{"compound": "trigonal Ge2SbGaTe5", "space_group": "P3m1, no. 156", "system": "ordered P3m1 structure with 30% unlike-atom pairs", "method": "rev-vdW-DF2", "density [g/cm^3]": 6.262, "mean distance to the closest neighbouring atom [Å]": 2.897, "lattice parameter a [Å]": 4.175, "lattice parameter c [Å]": 34.25}
{"compound": "triclinic ZrNbN2", "space_group": "P-1, no. 2", "method": "r2SCAN", "density [g/cm^3]": 7.779, "mean distance to the closest neighbouring atom [Å]": 2.229}